Calculated properties

unsupported 6-cation-layer ZrO₂ (001) slab cleaved from the tetragonal P42/nmc phase, indexed on a 3.6 × 3.6 × 5.2 Å cell, with 1 HF taken up on each face per 26 Å² cell; r2SCAN+rVV10 (remark: not checked against measurements; the film left that phase as it relaxed, and what it became depends on the search); effective coordination number in cation layer 1 from the surface, averaged over both faces: 6.1; effective coordination number in cation layer 2 from the surface, averaged over both faces: 6.6; effective coordination number in cation layer 3 from the surface, averaged over both faces: 6.7
unsupported 8-cation-layer (111) slab cleaved from ferroelectric o-HfO₂ (Pca21), polar axis c, with 4 H2O taken up on each face per 45 Å² cell; r2SCAN+rVV10 (remark: not checked against measurements); layer-resolved ECoN, cation layer 1 from the positive (P+) polar surface: 6.4; layer-resolved ECoN, cation layer 2 from the positive (P+) polar surface: 6.6; layer-resolved ECoN, cation layer 3 from the positive (P+) polar surface: 6.6; layer-resolved ECoN, cation layer 4 from the positive (P+) polar surface: 6.6; layer-resolved ECoN, cation layer 5 from the positive (P+) polar surface: 6.6; layer-resolved ECoN, cation layer 6 from the positive (P+) polar surface: 6.6
free-standing Hf₀.₅Zr₀.₅O₂ slab (parent phase: monoclinic P21/c, orientation: (1̄01), cation layers: 8), Hf and Zr in alternate planes, with 1 × (O replaced by NH) on each face per 35 Å² cell; r2SCAN+rVV10 (remark: not checked against measurements); effective coordination number in cation layer 1 from the surface, averaged over both faces: 5.2; effective coordination number in cation layer 2 from the surface, averaged over both faces: 6.85; effective coordination number in cation layer 3 from the surface, averaged over both faces: 6.7; effective coordination number in cation layer 4 from the surface, averaged over both faces: 6.8